Simulation summary

| Formula | Space group | Functional | Net magnetic moment [μB per atom] |
|---|---|---|---|
| LuCo2Al2 | P-3m1 | DFT (r2SCAN) | 0.00 |
| CrSb | P4/nmm | DFT (r2SCAN) | 0.00 |
| CoNiBe6 | P4/mmm | DFT (r2SCAN) | 0.00 |
| KAg₂PS₄ | I4̄2m, #121 | r²SCAN+rVV10 | 0.00 |